{"compound": "clean Pt(111)", "system": "ordered monolayer of the thiol C10H5F17S (R-SH → RS* + ½ H2, R = 1H,1H,2H,2H-perfluorodecyl), molecules packed at 3.75 per nm², 1 to a cell", "method": "rev-vdW-DF2", "number of gauche bonds in the tails [per cell]": 0, "mean number of bonds to the surface [per molecule]": 3, "mean bond length from the molecule's S to the surface's Pt [Å]": 2.51}
{"compound": "clean Co(0001)", "system": "surface Co atom (bonded to 9 Co, and to Cl of the adsorbate; 0.1 Å above the adsorbate-free surface's top heavy atom; one of 3 alike) beside the adsorbed product of the step MoO2Cl2 → MoO2Cl* + Cl*, adsorbate coverage of 1.19 per nm²", "method": "r²SCAN ΔSCF on r²SCAN+rVV10 geometries", "remark": "its lab check passed, but had no case like this; the product may have lower forms; about the mean of a spin-split line", "core-level Co 2p3/2 binding-energy shift (relative to the substrate's own line) [eV]": -0.15, "initial-state part of the Co 2p3/2 shift (relative to the substrate's own line) [eV]": -0.18, "final-state (screening) part of the Co 2p3/2 shift (relative to the substrate's own line) [eV]": 0.03}
{"compound": "c-In2O3", "system": "Te incorporated on the O sublattice, charge +1, spin 1/2, about C1 symmetry, nucleus: O with 4 In at 2.14 to 2.28 Å, 3.36 Å from the atom with the most spin", "method": "hybrid DFT (HSE06)", "remark": "this charge is never the stable one", "net p spin on the atom (in its PAW sphere) [electrons]": 0.043}
{"compound": "Sc in place of one Ru atom 2.1 Å below the Al/Ru-terminated RuAl(110) surface", "method": "BEEF-vdW on rescaled rev-vdW-DF2 geometries", "remark": "the same calculation in rev-vdW-DF2 missed its lab check on pure metals", "substitution energy (Sc taken from solid Sc, Ru returned to solid Ru) [eV]": -0.48, "segregation energy (from the like site 4.2 Å deep, negative if this site is favored) [eV]": -0.80}